ScNi (Pm-3m)
functional: r2SCAN+rVV10
principal plasma energy ratio ħω_p,mid/ħω_p,max: 1
solar-weighted absorptance of a planar surface: 40 %
light transmittance τ_v of a layer of thickness 10 nm under daylight illumination: 51 %

Ta3SiN4 (Pm-3m)
functional: r2SCAN
principal plasma energy ratio ħω_p,mid/ħω_p,max: 1
solar-weighted absorptance of a planar surface: 22 %
light transmittance τ_v of a layer of thickness 200 nm under daylight illumination: 0.00 %
−ε_1/ε_2 at 555 nm: 0.94
R at 555 nm: 71 %
reflectivity difference ΔR between polarisations at λ = 555 nm: 0 points

LiSnSb (P4/nmm)
functional: r2SCAN
remark: only rough, in a semimetal
principal plasma energy ratio ħω_p,mid/ħω_p,max: 1

LiPt2Ga4 (R-3m)
functional: r2SCAN
principal plasma energy ratio ħω_p,mid/ħω_p,max: 1
solar-weighted absorptance of a planar surface: 27 %
light transmittance τ_v of a layer of thickness 10 nm under daylight illumination: 48 %
−ε_1/ε_2 at 800 nm: 2.25
R at 800 nm: 85 %
reflectivity difference ΔR between polarisations at λ = 800 nm: 1 points

Ti3Si2N6 (P-3m1)
functional: r2SCAN
principal plasma energy ratio ħω_p,mid/ħω_p,max: 1
solar-weighted absorptance of a planar surface: 54 %
light transmittance τ_v of a layer of thickness 200 nm under daylight illumination: 10 %
−ε_1/ε_2 at 555 nm: 0.00
R at 555 nm: 9 %
reflectivity difference ΔR between polarisations at λ = 555 nm: 3 points

TaNb5C6 (C2/m)
functional: r2SCAN
principal plasma energy ratio ħω_p,mid/ħω_p,max: 0.98
solar-weighted absorptance of a planar surface: 36 %
light transmittance τ_v of a layer of thickness 10 nm under daylight illumination: 43 %
−ε_1/ε_2 at 633 nm: 0.33
R at 633 nm: 50 %
reflectivity difference ΔR between polarisations at λ = 633 nm: 0 points

Li2Cu5Zn5 (Pmm2)
functional: r2SCAN
principal plasma energy ratio ħω_p,mid/ħω_p,max: 0.99
solar-weighted absorptance of a planar surface: 17 %
light transmittance τ_v of a layer of thickness 10 nm under daylight illumination: 52 %
−ε_1/ε_2 at 532 nm: 2.23
R at 532 nm: 78 %
reflectivity difference ΔR between polarisations at λ = 532 nm: 2 points